| Compound | Space group | System | Functional | Remark | Result |
|---|---|---|---|---|---|
| ZnCr2Te4 | Fd-3m | - | HSE06 | - | near-Fermi-level density of states (DOS, window half-width ≈ 0.4 eV) 0.063 states/eV per atom; electron spin polarization in an energy window around EF 87.22 %; maximum local spin moment 3.377 μB |
| (110) In1 Ni1 Ti1 Zn1 surface | F4̄3m | 4.4 Å thick layer | r2SCAN | - | theoretical band gap Eg 0.00 eV |
| (100) Al1 As1 Ga1 N1 surface | Pmn2₁ | 13.9 Å thick layer | r2SCAN | doubtful: it includes the strain energy of another functional's geometry | surface formation energy 0.52 J m⁻² |
| Cu2 Ni1 Pt1 | P4/mmm | neutral Pt-site vacancy (V(Pt)), supercell of 32 atoms | r2SCAN | - | mean radial shift ⟨Δr⟩ of the defect's first neighbours (negative if inward) -0.046 Å; maximum host-atom displacement 0.051 Å |
| Cu2 Mo1 Ti3 | P4/mmm | - | vdW-DF3-opt1 | doubtful: it includes the strain energy of another functional's geometry | formation energy -0.12 eV/atom |
| Sr2CaO3 | P-3m1 | (10-10) surface, 12.3 Å film | SevenNet-l3i5+D3(BJ) (machine-learned potential) | - | surface formation energy 1.78 J m⁻² |
| (001) Hg1 P2 surface | P4₃2₁2 | 9.8 Å thick layer | r2SCAN | - | surface formation energy 0.39 J m⁻² |
| Au4 Si3 Sr2 Zn1 | P4̄m2 | neutral Si-on-Au antisite defect (Si(Au)) (site 1 of 3), supercell of 30 atoms | HSE06 | - | near-Fermi-level density of states (DOS, window half-width ≈ 0.4 eV) 0.327 states/eV per atom |
| Cs1 Pd1 Te1 | C2/m | - | r2SCAN | - | volume per atom 36.8 Å³ per atom |
| Ge2 N8 Si1 Zr3 | Imm2 | Nb-for-Zr substitution (Nb(Zr)) (6-fold site), 1 out of 6 | PBEsol | - | length of lattice vector a 5.888 Å; unit-cell parameter b 6.130 Å; unit-cell edge length c 9.107 Å; ⟨dNN⟩ (dopant site, 6-fold coordination) 2.131 Å; relative change in mean atomic volume -0.837 % |
| (112̄0) Al4 Ir2 Rh1 Ti1 surface | R3̄m | 10.7 Å thick layer | HISS | not the ground state | workfunction 4.63 eV |
| (112̄0) C1 Ge1 Si8 surface | R3m | 3.7 Å thick layer | optB88-vdW | - | CBM depth below vacuum 4.54 eV |